We ran r²SCAN on a Ga atom (bonded to 4 O at 1.81 to 1.86 Å) in amorphous InGaZnO4 of low density (4.75 g/cm³) (defect-free, quenched sample 4) (remark: such values missed their lab check; a learned potential made the glass) and found that its quadrupole interaction constant C_Q of the ⁷¹Ga nucleus is 17.8 MHz and its EFG tensor asymmetry is 0.22.
When bis(ethylcyclopentadienyl)ruthenium adsorbed on a full inhibitor layer of hexafluoroacetylacetone (enol) (bound by Hhfac → C5HO2F6* + ½ H2; 2.7 per nm²) on bare (111) face of copper (1.48 nm² cell) is calculated with r2SCAN+rVV10 (remark: not checked against measurements; the inhibitors move aside, over an unknown barrier), the molecular adsorption energy (negative if bound) is -0.70 eV.
We ran ωB97M-V//r2SCAN+rVV10 with a CCSD(T) cluster correction on the etch step (*Si)SiF3 → *SiF + SiF2(g) (SiF2 leaving) on Si(111) whose top-layer Si atoms each carry one H (1.15 nm² cell) (remark: r2SCAN+rVV10 missed its lab check on desorption) and found that its E_rxn to the isolated products is 2.22 eV and its desorption energy (E_des) of the gas-phase product is 0.24 eV.
When gaseous GeMe3(Me-amd)⁺ (doublet, cation of: (N,N'-dimethylacetamidinato)trimethylgermane) is calculated with ωB97X-D3(BJ), the center-to-ligand Ge-C separation is 1.937 Å, the smallest germanium–nitrogen internuclear separation (central atom to ligand) is 2.017 Å, the maximum Ge–N distance (central atom to ligand) is 2.868 Å, the smallest ∠(C–Ge–C) is 111 deg, the widest C–Ge–C angle is 118 deg and the smallest angle between Ge–C and Ge–N bonds at the same Ge atom is 79 deg.
We ran r2SCAN+rVV10 on the Ru monomer on Mo(110) with a quarter of the first-layer atoms replaced by Ta (remark: the added element's arrangement is assumed) and found that its nearest Mo neighbor distance at the minimum-energy binding site is 2.38 Å, its adatom z coordinate at its ground-state site, with the clean surface's topmost atom at z = 0 is 1.72 Å, its Bader charge in the most favourable adsorption site is -0.69 e and its absolute Hirshfeld spin moment of the adatom at its most stable site is 0.00 μB.
We ran PBE0-D3(BJ)/SMD//B3LYP-D4 on Ge–H bond cleavage by F⁻ in the germanium cluster model GeH(GeH3)2–H in aqueous solution (2 further explicit waters, etchant at 1 mol/L, direct path with no adduct) (remark: this method missed its lab check) and found that its ΔG of the reactant complex vs. separated reactants (25 °C) is 29.3 kJ/mol, its Gibbs free energy of activation for Ge–F bond formation, Ge–H bond cleavage and H transfer at 25 °C relative to the separated reactants is 159.8 kJ/mol and its ΔG of the product complex vs. separated reactants (25 °C) is 53.8 kJ/mol.
We ran r2SCAN+rVV10 on initially bare wurtzite ZnO(10-10), after replacing 6.0 O per nm² by S (1.34 nm² cell) and found that its vacuum level shift relative to the unmodified surface, referenced to the electrostatic potential deep in the slab is 0.36 eV.
We ran HSE06 on B on Si's site next to interstitial F in alpha-quartz SiO2 [P3221] (in its lowest form at each charge) (remark: the supercell may bias an open shell's anisotropy; not checked against measurements) and found that its lowest diagonal component of the elastic dipole tensor in its principal axes, for charge state -1 and a Fermi level at the valence band edge (positive if it swells the crystal) is -1.7 eV, its intermediate principal value of the force dipole tensor (elastic dipole, positive for dilation of the crystal) in the -1 charge state, EF at the valence band top is 1.4 eV and its largest eigenvalue of the defect force-dipole tensor at charge -1, with the Fermi level at the valence band edge (positive when the defect expands the lattice) is 3.9 eV.
We ran ωB97X-D3(BJ) on the exchange reaction TaI5(g) + AlCl3(g) → TaClI4(g) + AlCl2I(g) and found that its reacting Ta-I bond length in reactant 1 is 2.61 Å, its Mayer bond order of the reacting Ta-I bond in the first reactant is 1.26, its net charge on the Ta atom in reactant 1 by Hirshfeld partitioning is 0.34 e, its length of the reacting Al–Cl bond in the second reactant is 2.07 Å, its BO_Mayer(Al–Cl) of the reacting bond in reactant 2 is 1.27 and its Hirshfeld partial charge on the Al atom of the second reactant is 0.54 e.
We ran ωB97M-V/SMD//B3LYP-D4 with 12 explicit outer waters and a learned potential's vibrations on the aqueous conversion of [In(H3SiO4)(OH)(H2O)4]⁺ (octahedral, singlet, ligand bound by 1 O, protonated at O ×3) to [In(H3SiO4)(OH)(H2O)5]⁺ (pentagonal bipyramidal, singlet, ligand bound by 1 O, protonated at O ×3) (balanced by liquid water; ligand, in any protonation state: silicate) (remark: not checked against measurements; unsure by about 10 kJ/mol) and found that its ΔG⦵ at 25 °C is 25.0 kJ/mol.
We ran r2SCAN+rVV10 on lone Re atom on a substrate-free h-BN monolayer having a divacancy (at the transition state for passing through) and found that its perpendicular distance from the mid-plane of the sheet is 0.23 Å, its Bader effective charge of Re, positive for electron loss is 1.07 e, its Hirshfeld atomic spin moment, Re is 2.37 μB, its total spin moment of the cell is 3 μB, its shortest Re–N distance d_min is 1.96 Å and its shortest Re–B distance d_min is 2.00 Å.
We ran r²SCAN on an O atom (bonded to 1 In, 1 Ga and 1 Zn; 2.73 Å from the defect) at an O vacancy holding one H (charge +1; as H on metal; the missing O was bonded to 1 Ga and 2 Zn; nearest metals Ga at 1.8 Å, Zn at 1.9 Å, Zn at 2.3 Å, Zn at 2.6 Å and Ga at 3.3 Å) in In-Ga-Zn oxide (amorphous, 1:3:6 metal atomic ratio) (remark: not checked against measurements; a learned potential made the glass; without the cell's charged background, about 0.2 eV higher per unit of positive charge; with the core hole its sign may differ) and found that its O 1s XPS binding energy shift (initial-state approximation) referenced to the mean of all O sites in the defect-free film is -0.27 eV and its O 1s binding energy shift without final-state effects, relative to the same atom in the absence of the defect is 0.16 eV.
When BH2 on acac-precovered Ru(0001) (2.5 acac/nm²) (1.59 nm² cell, acac: acetylacetonate) is calculated with r2SCAN+rVV10//rev-vdW-DF2 (remark: the same calculation in rev-vdW-DF2 missed its lab check on clean surfaces), the E_f (vs. BH3(g), H2(g)) is -2.06 eV.
We ran B2GP-PLYP-D3(BJ)//ωB97X-D3(BJ) on the gas-phase ion-pair dissociation e⁻ + TiF4(AsH3) → TiF3(AsH3)⁺ + F⁻ + e⁻ (remark: not checked against measurements) and found that its thermochemical threshold Eth(0 K) is 9.44 eV.
When NO/Si-terminated CoSi2(111) with an O precoverage of 2.7 nm⁻² (1.12 nm² cell) is calculated with rev-vdW-DF2 (remark: this method missed its lab check on clean surfaces; the surface itself rearranges), the adsorption energy (negative values indicate binding) is -2.30 eV and the weakening of adsorption relative to the clean surface (positive if weaker) is -0.56 eV.
When Al(CH3) on Al/Ni-terminated NiAl(110) with 7.5 preadsorbed Cl atoms/nm² (0.94 nm² cell) is calculated with RPBE//rev-vdW-DF2 (remark: the same calculation in rev-vdW-DF2 missed its lab check on clean surfaces), the formation energy w.r.t. Al(s) + CH4(g) + H2(g) is -0.57 eV and the weakening of adsorption relative to the clean surface (positive if weaker) is -0.53 eV.
We ran GGA-PBEsol on polar orthorhombic ZrO2 (space group 29) with a cation-site Ce fraction of 6.25% ((111) film at -2% biaxial strain, one quasi-random Zr30Ce2O64 cell, uniform polarization reversal through the tetragonal structure) (remark: the same calculation in r2SCAN+rVV10 missed its lab check; real films switch at far lower fields) and found that its intrinsic coercive field from the maximum slope of the switching path, forward is 7.7 MV/cm and its intrinsic coercive field from max. dE/dP along the path, backward switching is 6.7 MV/cm.
When MoO2Cl2 adsorbed on a full inhibitor layer of acetic acid (bound by AcOH → C2H3O2* + ½ H2; 6.8 per nm²) on bare Co(0001) (1.47 nm² cell, gas at 10 Pa) is calculated with transition-state theory on rev-vdW-DF2//r2SCAN+rVV10 (remark: not checked against measurements; the adsorbed precursor is ionized, so this holds only at about one per cell; with estimated vibrations), the log10 of the equilibrium fractional coverage by the intact molecule at 400 °C, ignoring reactions is -8.9.
When a Ga atom (neighbours O at 1.80, 1.83, 1.85 and 1.86 Å; nearest metal Ga at 2.80 Å; 2.16 Å from the defect) at an O vacancy (charge +2; the missing O was bonded to 4 Ga; nearest metals Ga at 2.2 Å, Ga at 2.2 Å, Ga at 2.5 Å, Ga at 2.7 Å and Ga at 3.5 Å) in In-Ga-O in the amorphous phase (In:Ga at. ratio 1:5) is calculated with HSE06 ΔSCF on r2SCAN geometries (remark: not checked against measurements; a learned potential made the glass; without the cell's charged background, about 0.2 eV higher per unit of positive charge), the ΔBE(Ga 2p) relative to the Ga mean in the defect-free film is 0.08 eV.
We ran DD-PBE0 on HSE06 geometries on a nitrogen substitutional on oxygen (NO) in cubic yttrium oxide (charge +3, spin 1, about C1 symmetry, nucleus: O with 1 N at 1.26 Å and 3 Y at 2.38 to 2.65 Å, 1.26 Å from the atom with the most spin) (remark: this charge is never the stable one) and found that its isotropic ¹⁷O hyperfine constant A_iso is -24.5 MHz, its uniaxial hyperfine constant b of the oxygen-17 nucleus (A∥ = a + 2b) is 24.1 MHz, its ¹⁷O nuclear quadrupole coupling e²Qq/h is -7.87 MHz and its spin density integrated over the atom's Voronoi cell is 0.527 electrons.
When the etch step (*Ge)2(*GeH)Ge(OH) + HCl(g) → (*Ge)2(*GeH)GeCl + H2O(g) (HCl replacing OH) on (OH + H)/Ge(100)-(2×1) (one pair on each dimer, every OH on the same side of the row) (at the Ge that starts bonded to O at 1.80, Ge at 2.44, Ge at 2.45 and Ge at 2.52 Å, whose 1.80 Å bond breaks, 1.28 nm² cell) is calculated with RPBE//r2SCAN+rVV10 (remark: not checked against measurements), the reaction energy ΔEr (free reactants → free products) is -0.58 eV, the E(adsorbed products) − E(separated reactants) is -0.70 eV and the desorption energy of the gas-phase product is 0.13 eV.
When the gas-phase dissociation IrCp(NMe3) → Ir(NMe3) + Cp is calculated with ωB97M-V//ωB97X-D3(BJ) (remark: not checked against measurements), the bond dissociation energy D_0 is 3.46 eV.
We ran optB88-vdW//rev-vdW-DF2 on the reaction Ni(acac)2(g) + 2 SiH4(g) → NiSi2(s) + 3 C2H2(g) + 4 CO(g) + 8 H2(g) (acac: acetylacetonate) (remark: this method missed its lab check, putting depositions too far uphill) and found that its reaction energy without zero-point or thermal corrections is 11.92 eV, its ΔrG at 200 °C, pi = 1 bar for every gas is 2.41 eV, its ΔrG at 300 °C, pi = 1 bar for every gas is 0.74 eV and its ΔrG at 400 °C, pi = 1 bar for every gas is -0.94 eV.
We ran rev-vdW-DF2//r2SCAN+rVV10 on the reaction [C6H6N]* + MoCl5 → Cl* + [C6H6N]MoCl4 at a full inhibitor layer of aniline (bound by aniline + OH* → C6H6N* + H2O; 4.2 per nm²), less one molecule per cell, on Cu2O(100) with 5.6 bridging OH per nm² (a model of copper's native oxide) (1.43 nm² cell) (remark: not checked against measurements; a structure isn't fully relaxed; from a constrained structure, not a true saddle) and found that its energy of the transition state with respect to the separated reactants is 0.21 eV.
We ran rev-vdW-DF2 on r2SCAN+rVV10 geometries on free-standing monolayer 1T-PtSe2 with one Pt vacancy and one adsorbed Al atom (remark: the same calculation in r2SCAN+rVV10 missed its lab check; a much deeper state that heals the lattice may be missing; a lower state that displaces an atom of the sheet isn't counted) and found that its binding energy at the global-minimum site with respect to the free atom, positive if bound is 4.23 eV and its energy at the most stable site relative to an adatom on the pristine sheet is -2.35 eV.
We ran HSE06 on interstitial indium (In_i) in cubic indium phosphide [F-43m, #216] (charge +2, spin 1/2, about Td symmetry, nucleus: In with 4 P at 2.62 Å and 6 In at 3.14 Å, part of the defect and with the most spin) (remark: the isotropic part lacks core polarization) and found that its isotropic hyperfine coupling constant a_iso for ¹¹⁵In is 6933 MHz and its ¹¹⁵In anisotropic HF coupling A_aniso (A∥ = A_iso + 2A_aniso) is 0.00 MHz.
When Hf0.5Zr0.5O2, tetragonal, S.G. P42/nmc, 3.12% of cation sites occupied by Te (stress-free, one quasi-random Zr16Hf15TeO64 cell) is calculated with LDA (remark: the same calculation in r2SCAN+rVV10 missed its lab check; functionals disagree widely), the average clamped static dielectric constant is 50.4, the minimum principal static dielectric constant (clamped, constant strain) is 22.7, the intermediate principal static κ at fixed strain is 61.8 and the largest eigenvalue of the static dielectric tensor at fixed strain is 66.7.
We ran HSE06 on polar orthorhombic (Pca21) Hf0.75Zr0.25O2 (stress-free, one quasi-random Hf24Zr8O64 cell, single domain, axis 1 the long one and 3 along the polarization as counted from fluorite) (remark: not checked against measurements) and found that its piezoelectric coefficient e33 is -1.32 C/m², its piezoelectric coefficient e31 is -1.87 C/m², its piezoelectric coefficient e32 is -1.49 C/m², its piezoelectric coefficient e15 is -0.31 C/m² and its piezoelectric coefficient e24 is 0.57 C/m².
We ran harmonic transition-state theory on rev-vdW-DF2 on Al(CH2CHCH2)I2(ads) → Al(CH2CHCH2)I(ads) + I(ads) on IrAl(110) with mixed Al/Ir termination (remark: this method missed its lab check on barriers) and found that its base-10 logarithm of the forward reaction rate constant in s⁻¹ at 200 °C is 10.2, its base-10 logarithm of the forward reaction rate constant in s⁻¹ at 300 °C is 10.5, its base-10 logarithm of the forward reaction rate constant in s⁻¹ at 400 °C is 10.7, its log10 of the reverse rate constant in s⁻¹ at 300 °C, per site at unit coverages is 10.0 and its reactive sticking coefficient at 300 °C (log10) is 0.0.
We ran HISS on O-site vacancy in the amorphous phase of In2O3 (180-atom sample no. 1, Fermi level at the conduction band minimum, against ½O2) (remark: a learned potential made the glass; not checked against measurements) and found that its defect formation energy at the lowest-energy site, q = +2 is 1.99 eV and its defect formation energy at the lowest-energy site, q = 0 is 2.93 eV.
When the reaction Ru(C6H6)(chd)* → Ru(C6H6)* + chd* on Al-terminated RuAl(100) (chd: 1,3-cyclohexadiene) is calculated with r2SCAN+rVV10//rev-vdW-DF2 (remark: this method puts whole depositions too far uphill), the reaction energy at infinite separation of the adsorbed species is -2.52 eV.
We ran ωB97M-V//ωB97X-D3(BJ) on gaseous WF4Cl⁻ (anion of: chlorotetrafluorotungsten) and found that its multiplicity of the electronic ground state is 3.